Computed values

* (100)-oriented SrMg2InSn surface (space group I4mm), 4.7 Å film: HSE06 electronic DOS in a window of about ±0.2 eV centered on the Fermi energy 0.428 states/eV per atom
* delafossite AgAlO2 (space group R-3m), Zn substituting for Ag, 1 in 7: PBEsol substitutional energy 0.0 eV
* tetragonal SnO, Sn-site Cd, 1 in 16: LDA electronic DOS in a window of about ±0.4 eV centered on the Fermi energy 0.063 states/eV per atom
* (010)-oriented Cs2Cd2SPo2 surface (space group C2/m), 9.4 Å film: r2SCAN VBM depth below vacuum 4.8 eV
* (010)-oriented Na3H2I surface (space group Immm), 9.4 Å film: PBEsol theoretical energy band gap 3.7 eV
* (001)-oriented KLiCu2Cl4 surface (space group I222), 12.0 Å film: HISS electron affinity χ 2.3 eV
* MgCu2P2O8 (space group C2), neutral O vacancy (site 3 of 4), 52-atom cell: r2SCAN maximum change in position of a host atom 1.520 Å
* Ni2AgAl3 (space group P3m1), Ni-site Co (6-fold site), 1 in 8: PBEsol substitutional energy 0.3 eV
* (100)-oriented Sr2Pd4As3 surface (space group I-4m2), 8.5 Å film: r2SCAN+D3(BJ)-ATM vacuum work function 3.9 eV
* β-MoSi2 (space group P6222): HSE06 theoretical maximum gap around the Fermi energy 0.547 eV, theoretical HOMO-LUMO energy gap ΔEHL 0.547 eV
* SnGeSi10 (space group P3m1): WC theoretical HOMO-LUMO energy gap ΔEHL 0.000 eV
* (111)-oriented CrRh3 surface (space group Pm-3m), 8.6 Å film: LDA (VWN) (remark: doubtful: it includes the strain energy of another functional's geometry) surface energy per unit area 2.7 J/m2
* ordered NbW0.5Mo0.5 (space group P4/mmm), neutral Mo-on-Nb antisite, 32-atom cell, from the pure elements: r2SCAN defect formation enthalpy ΔHf 0.0 eV
* (110)-oriented NbAu4 surface (space group I4/m), 4.5 Å film: r2SCAN vacuum work function 4.9 eV
* FeCuO (space group P4/nmm), (100) surface, 11.3 Å film: HSE06 (remark: not the ground state) electronic DOS in a window of about ±0.2 eV centered on the Fermi energy 0.079 states/eV per atom, degree of spin polarisation around EF -44.35 %, maximum atom-resolved spin moment 3.574 Bohr magnetons
* Ba2Pt6SnGe (space group C2/m), neutral H interstitial, 30-atom cell, from the pure elements: PET-OMat-S (machine-learned potential) defect formation enthalpy ΔHf 0.0 eV
* Ba3Au3Ag2 (space group P2_1/m), Ag-site Pd, 1 in 8: PBEsol substitutional energy -0.3 eV
* Hf4Pd2Ag5Au (space group I4mm): MACE-MPA-0 (machine-learned potential) volume per atom 18 A^3/atom
* Hf3S2SeTe3 (space group P31m): optB88-vdW E_form -1.3 eV atom⁻¹
* LiBaBi (space group P6_3/mmc): vdW-DF-cx E_form -1.0 eV atom⁻¹
* (001)-oriented GaNbO4 surface (space group P2/c), 9.9 Å film: HISS+SOC theoretical energy band gap 5.0 eV
* (001)-oriented HfTaC2 surface (space group P4/nmm), 9.0 Å film: PBEsol theoretical energy band gap 0.0 eV
* Nb5Si3 (space group Fmmm), Si-site Pd (9-fold site), 1 in 12: HSE06 (remark: doubtful) substitutional energy 1.9 eV
* (010)-oriented Sc6NiGa5 surface (space group Cmmm), 20.8 Å film: r2SCAN mean nearest-neighbor separation 2.780 Å, vertical distance between the film's topmost and bottommost nuclei 18.97 Å, shortest interatomic distance 2.475 Å